Calculated properties

Calculations on an O atom (neighbours Ga at 1.98 Å (which has 4 O), Ga at 2.08 Å (5 O), In at 2.24 Å (5 O), In at 2.29 Å (5 O); 2.19 Å from the defect) at an O vacancy (charge +2; the missing O was bonded to 2 In and 1 Ga; nearest metals In at 2.3 Å, Ga at 2.3 Å, In at 2.4 Å, Ga at 3.2 Å and In at 3.4 Å) in amorphous oxide of In and Ga in the atomic ratio 3:1 with LAK ΔSCF on r²SCAN geometries (remark: not checked against measurements; a learned potential made the glass; includes a lasting rearrangement of the glass; without the cell's charged background, about 0.2 eV higher per unit of positive charge) yield a ΔBE(O 1s) relative to the O mean in the defect-free film of 0.60 eV.
Calculations on an O atom (neighbours Zn at 2.01 Å (which has 4 O), Zn at 2.03 Å (5 O), Zn at 2.04 Å (3 O), Zn at 2.05 Å (5 O); 3.37 Å from the defect) at an O vacancy with one H 2.4 Å away (charge -1; as H on metal; the missing O was bonded to 1 In and 2 Zn; the metals nearest to the vacant site are Zn at 1.5 Å, Zn at 1.6 Å, In at 2.4 Å, Zn at 2.8 Å and Zn at 2.9 Å) in amorphous mixed oxide of indium, gallium and zinc in the atomic proportions 5:1:6 with r²SCAN ΔSCF (remark: not checked against measurements; a learned potential made the glass; it may ionize in a larger cell; metals trap two of the electrons, and in HSE06 such forms are almost never as stable as charge +1; without the cell's charged background, about 0.2 eV higher per unit of positive charge) yield a ΔBE(O 1s) relative to the O mean in the defect-free film of -0.55 eV.
With PBEsol ΔSCF on r²SCAN+rVV10 geometries, we obtain for an O atom (in C2H5OZn; bonded to C and Zn, and to Zn of the surface) of the adsorbed product of the step O-ZnEt* + H2O2 → O-Zn(OEt)* + H2O (earlier: ZnEt2 binds at O-H and loses Et as C2H6) on hydroxylated (0001) surface of wurtzite ZnO with 5.6 bridging OH groups per nm² (coverage 0.92 × 10¹⁴ cm⁻²) (remark: not checked against measurements; the slab has an unscreened polarization field; the product may have lower forms) a ΔBE(O 1s) vs. O bonded to H and O in H2O2(g) of -6.67 eV.
Calculations on an O atom (neighbours Ga at 1.77 Å (which has 4 O), Zn at 1.92 Å (4 O), Zn at 2.11 Å (4 O); 2.22 Å from the defect) at an O vacancy holding one H (charge +1; as H on metal; the missing O was bonded to 2 Ga and 2 Zn; nearest metals Zn at 1.8 Å, Ga at 1.9 Å, Ga at 2.4 Å, Zn at 2.4 Å and Ga at 3.5 Å) in amorphous In-Ga-Zn oxide (In:Ga:Zn = 1:3:6) with r²SCAN ΔSCF (remark: not checked against measurements; a learned potential made the glass; without the cell's charged background, about 0.2 eV higher per unit of positive charge) yield a ΔBE(O 1s) relative to the O mean in the defect-free film of 0.11 eV.
With r²SCAN ΔSCF on r²SCAN+rVV10 geometries, we obtain for a surface O atom (bonded to H and 2 La, and to Hf of the adsorbate; level with the adsorbate-free surface's top heavy atom) beside the adsorbed product of the step O-Hf(NMe2)3* + H2O → O-Hf(NMe2)2(OH)* + HNMe2 (earlier: Hf(NMe2)4 binds at O-H and loses NMe2 as HNMe2) on hydroxylated h-La2O3(0001) with 10.0 OH nm⁻² (coverage 0.83 × 10¹⁴ cm⁻²) (remark: its lab check passed, but had no case like this; one of several forms of this termination; the surface is metastable, as it has a lower form; the substrate's O line converged slowly; the product may have lower forms; a little less sure, as it converged slowly) a ΔBE(O 1s) vs. the substrate peak of 2.74 eV and an O 1s XPS shift due to final-state effects, measured from the substrate's own peak of 1.38 eV.
With r²SCAN ΔSCF on HSE06 geometries, we obtain for an O atom (bonded to 1 Al at 1.80 Å, 1 Ga at 2.00 Å and 1 In at 2.14 Å; 5.0 Å from the defect's centre; 0.1 Å into the amorphous Al2O3 from the interface) at an O vacancy (charge 0; at the interface) in a stack of Al2O3/cation-terminated In0.5Ga0.5As(001) (remark: atoms' shifts narrowly missed their lab check; one small model of the interface; the alloy is an ordered stand-in; includes a wider rearrangement of the stack; its carriers may lie in a trap of the stack's own; atoms move off their sites) a ΔE_B(O 1s) relative to the same atom in the defect-free system of 0.87 eV.
Calculations on an O atom (bonded to 1 Si at 1.62 Å and 1 Al at 1.69 Å with an angle of 133°; bonded to the added Al; 0.1 Å into the amorphous SiO2 from the Si0.75Ge0.25/SiO2 interface at the channel's lower face) at a Si dangling bond (backed by two Ge and one O) with Al in place of the Si (charge 0; 0.7 Å into the Si0.75Ge0.25 from the Si0.75Ge0.25/SiO2 interface at the channel's lower face) in a stack of HfO2/SiO2 bilayer on (001)-oriented Si0.75Ge0.25 epitaxially strained to the Si lattice with PBEsol ΔSCF on HSE06 geometries (remark: atoms' shifts narrowly missed their lab check; one small model of the interface; the alloy is an ordered stand-in) yield a ΔE_B(O 1s) relative to the same atom in the defect-free system of -0.60 eV, a contribution of initial-state effects to the oxygen 1s XPS shift compared with the same atom without the defect of -0.49 eV and a ΔE_B^final(O 1s), screening term only, vs. the same atom without the defect of -0.11 eV.
Calculations on the complex formed by a C dopant on an O site and a Ta dopant on a Hf site in ordered Hf0.5Zr0.5O2 (No. 7) (polar orthorhombic phase, Hf and Zr in alternate (001) planes, charge +3, on the O site with 2 Hf at 2.04 to 2.13 Å and 1 Zr at 2.17 Å, atom: O with 1 C at 1.51 Å, 1 Ta at 2.05 Å, 1 Zr at 2.35 Å and 1 Hf at 2.65 Å, 1.5 Å from the defect) with r²SCAN ΔSCF (remark: such values missed their lab check) yield an O 1s binding energy shift with respect to the corresponding site in the pristine bulk of 2.21 eV, an O 1s BE shift referenced to the mean over O sites in the pristine host of 1.99 eV, an initial-state contribution to the O 1s core-level shift relative to the same site in the perfect crystal of 2.33 eV and a final-state contribution to the O 1s core-level shift relative to the same site in the perfect crystal of -0.12 eV.
Calculations on an O atom (bonded to C, and to Hf of the surface; accepting an H bond from O) of intact adsorbed acetylacetone (enol) on fluorinated m-HfO2(001) with 7.6 bridging F/nm² (coverage 0.95 × 10¹⁴ cm⁻²) with r²SCAN ΔSCF on r²SCAN+rVV10 geometries (remark: not checked against measurements; one of several forms of this termination; the surface is metastable, as it has a lower form) yield an O 1s binding energy minus that of O bonded to C in gaseous acetylacetone of 1.10 eV, an initial-state part of the O 1s shift (relative to O bonded to C in gaseous Hacac) of 2.29 eV and a ΔE_FS, final-state contribution to the O 1s BE shift relative to O bonded to C in gaseous acacH of -1.19 eV.
With LAK ΔSCF on r²SCAN geometries, we obtain for an O atom (neighbours In at 2.23 Å (which has 6 O), In at 2.23 Å (6 O), In at 2.23 Å (6 O)) in amorphous In-Ga-Zn oxide (In:Ga:Zn = 4:1:1) (defect-free, quenched sample 7) (remark: not checked against measurements; a learned potential made the glass) a ΔBE(O 1s) relative to the O mean in the defect-free film of -0.82 eV.
With PBEsol ΔSCF on HSE06 geometries, we obtain for an O atom (bonded to 2 Zr at 1.94 to 1.96 Å with an angle of 164°; 2.5 Å from the defect's centre; 3.3 Å into the amorphous ZrO2 from the interface) at an O vacancy (charge +1; spin moment 1 μB; 5.7 Å into the amorphous ZrO2 from the interface) in a stack of amorphous ZrO2 on amorphous Al2O3 (remark: atoms' shifts narrowly missed their lab check; one small model of the interface; the mean of any spin-split line) an E_B − ⟨E_B⟩ for O 1s (average taken inside the amorphous ZrO2 without the defect) of 0.03 eV.
With PBEsol ΔSCF on r²SCAN+rVV10 geometries, we obtain for an O atom (in C7H12NOZr; bonded to H and Zr; accepting an H bond from O) of the adsorbed product of the step O-Zr(C5H5)(NMe2)2* + H2O → O-Zr(C5H5)(NMe2)(OH)* + HNMe2 (earlier: ZrCp(NMe2)3 binds at O-H and loses NMe2 as HNMe2) on amorphous Ta2O5 surface at a coverage of 4.7 OH per nm² (coverage 0.79 × 10¹⁴ cm⁻²) (remark: not checked against measurements; one small patch, and a learned potential made the glass; the surface is metastable, as it has a lower form; the product may have lower forms) a ΔE_B(O 1s) relative to O bound to 2 H in H2O(g) of -3.37 eV.